DFT results

| crystal | space group | method | remark | enthalpy of mixing ΔH_mix from the Pm-3n end members Nb3W and Mo3W [meV per atom] |
|---|---|---|---|---|
| NbMo5W2 | P-4m2 | r2SCAN meta-GGA | doubtful | -17.82 |